alpha-PbO2-type zinc fluoride
functional: derived from first-order quasi-harmonic phonons in HSE06 (with r²SCAN's k-mesh correction)
Δα (highest minus lowest axial CTE, HSE06, T = 300 K): 8.0 ppm/°C